Crystal & Case & Method & Remark & Transition-state energy relative to the adsorbed state [eV] & E_TS relative to separated reactants [eV] & Activation energy for the back reaction [eV] & Effective energy barrier (largest climb from any state to any later state on the path) [eV] \\
\hline
otherwise hydrogen-covered silicon (001)-(2×1) surface with SB steps in the nonrebonded configuration & reaction SiHCl3(g) → SiCl3* + H* (dissociative adsorption) at two neighbouring atoms of a step's edge (bare Si and bare Si), 4.73 nm² simulation cell & RPBE//r2SCAN+rVV10 & r2SCAN+rVV10 missed its lab check on barriers; a spin crossing wasn't calculated; its electronic state is in doubt & 0.62 & 0.90 & 2.06 & 0.90 \\